Calculated properties

According to r2SCAN+rVV10, C on Mg's site in Mg3CdTe4 (space group P-43m) (an ordered alloy) has a local magnetic moment on the C atom in charge state +1, within its PAW sphere of 0.14 μ_B, a local magnetic moment on the C atom in charge state -1, within its PAW sphere of 0.39 μ_B and a local magnetic moment on the C atom in charge state -3, within its PAW sphere of 0.38 μ_B.